Computed values

compound  case  method  remark  n-type Schottky barrier for P away from the electrode relative to P toward it [eV]
short-circuited Ru(0001)/Hf0.5Zr0.5O2(111)/Ru(0001) capacitor with a polar Pca2_1 film  6 cation planes thick, ordered alloy, hcp Ru strained to fit the film, abrupt single-domain model, polarization counted from cubic fluorite, with Hf in place of all the outermost cations at its top interface, at the top electrode  RPBE on r²SCAN+rVV10 geometries  the same calculation in r2SCAN+rVV10 missed its lab check; includes any change in the interface's bonding  -0.15
orthorhombic (Pca2_1) Hf0.5Zr0.5O2(001) ferroelectric capacitor with N-terminated TiN(111) electrodes at zero bias  8 cation planes thick, ordered alloy, rock-salt TiN strained to fit the film, abrupt single-domain model, polarization counted from cubic fluorite, with 1/2 H added for each outermost cation at its top interface, at the top electrode  TASK on r²SCAN+rVV10 geometries  the same calculation in r2SCAN+rVV10 missed its lab check; an electrode reconstructed; includes any change in the interface's bonding  -1.99
MFM capacitor at 0 V (ferroelectric: Pca21 Hf0.5Zr0.5O2 (111), both electrodes: Pt (111))  6 cation planes thick, ordered alloy, fcc Pt strained to fit the film, abrupt single-domain model, polarization counted from cubic fluorite, with 1/2 O added for each outermost cation at its top interface, at the bottom electrode  PBEsol on r²SCAN+rVV10 geometries  the same calculation in r2SCAN+rVV10 missed its lab check; an electrode reconstructed; includes any change in the interface's bonding  0.20
orthorhombic (Pca2_1) ZrO2(001) ferroelectric capacitor with Ti-terminated TiN(111) electrodes at zero bias  8 cation planes thick, rock-salt TiN strained to fit the film, abrupt single-domain model, polarization counted from cubic fluorite, with 1/2 O removed and 1/2 N added for each outermost cation at its top interface, at the bottom electrode  PBEsol on r²SCAN+rVV10 geometries  the same calculation in r2SCAN+rVV10 missed its lab check; a band edge is near the Fermi level in r2SCAN+rVV10, so carriers may spill into the film; electrons in the film probably pin an interface's barrier; includes any change in the interface's bonding  0.49
a shorted capacitor of wurtzite Al0.67Sc0.33N (0001) between Pt(111) electrodes  8 cation planes thick, ordered alloy with zigzag chains of the rarer cation, fcc Pt strained to fit the film, abrupt single-domain model, with Ga in place of all the outermost cations at its top interface, at the top electrode  PBEsol with a finer k-mesh on r²SCAN+rVV10 geometries  the same calculation in r2SCAN+rVV10 missed its lab check; includes any change in the interface's bonding  -0.59
a shorted capacitor of tetragonal (P4mm) PbZr0.5Ti0.5O3 (001) between Pt(001) electrodes  16 cation planes thick, ending in (Zr,Ti)O2 below and PbO above, ordered alloy, fcc Pt strained to fit the film, abrupt single-domain model, at the bottom electrode  TASK on r²SCAN+rVV10 geometries  the same calculation in r2SCAN+rVV10 missed its lab check; includes any change in the interface's bonding  0.63
shorted capacitor of polar (Pca21) Hf0.5Zr0.5O2 (001) on Ti-ended TiN(111) and under Ta(110)  8 cation planes thick, ordered alloy, rock-salt TiN and bcc Ta strained to fit the film, abrupt single-domain model, polarization counted from cubic fluorite, at the top electrode  TASK on r²SCAN+rVV10 geometries  the same calculation in r2SCAN+rVV10 missed its lab check; includes any change in the interface's bonding  -0.75
a shorted capacitor of wurtzite Al0.67Sc0.33N (0001) between Ti-ended TiN(111) electrodes  8 cation planes thick, ordered alloy with zigzag chains of the rarer cation, rock-salt TiN strained to fit the film, abrupt single-domain model, with Sc in place of all the outermost cations at its top interface, at the bottom electrode  PBEsol with a finer k-mesh on r²SCAN+rVV10 geometries  the same calculation in r2SCAN+rVV10 missed its lab check; the electrode is strained by up to 5.6%; carriers spilled into the film in r2SCAN+rVV10, so barriers and fields reflect a pinned band edge, not the interface; includes any change in the interface's bonding  -1.25